DFT results

compound	symmetry	method	result
CoInTeO6	P312, #149	r²SCAN+U	mh (∥ ab) 4.5 m_e; hole effective mass along [001] 2.0 m_e
ordered CsI0.75Cl0.25	Cmmm, #65	r²SCAN+rVV10	hole effective mass along [001] 2.0 m_e; effective hole mass parallel to a 38 m_e
La2GeBr2	P-3m1, #164	r²SCAN+rVV10	mh (∥ ab) 1.2 m_e; hole effective mass along [001] 30 m_e
Rb3Np2PuS6	C2/m	r²SCAN+rVV10	hole effective mass along [010] 1.3 m_e; effective hole mass parallel to a 2.0 m_e; effective mass of holes along c* 40 m_e
La3CuCo2O9	P-3c1	r²SCAN+U	mh (∥ ab) 2.6 m_e; hole effective mass along [001] 18 m_e
CoCrO3	R-3	r²SCAN+U	mh (∥ ab) 6.6 m_e; hole effective mass along [001] 3.8 m_e
LiSrCrF6	P312, #149	r²SCAN+U	mh (∥ ab) 45 m_e; hole effective mass along [001] 22 m_e
TiBr2	P63mc	r²SCAN+U+rVV10	mh (∥ ab) 5.1 m_e
BiScWO6	P-31c, #163	DFT-r2SCAN	mh (∥ ab) 0.54 m_e; hole effective mass along [001] 0.61 m_e
BaAgCd2F8	P-1, #2	DFT-r2SCAN	hole mass 19° off the bc-plane normal 28 m_e
Sr2NCl3	C2/m	r²SCAN+rVV10	hole effective mass at 8° from the c axis 2.1 m_e; hole mass 8° off the bc-plane normal 7.5 m_e; hole effective mass along [010] 9.7 m_e
NH4Eu(SO4)2	P21/c, #14	r²SCAN+rVV10	hole effective mass mh* at 2° from the (001) normal 8.8 m_e; hole effective mass along [010] 20 m_e; hole effective mass at 2° from the a axis 47 m_e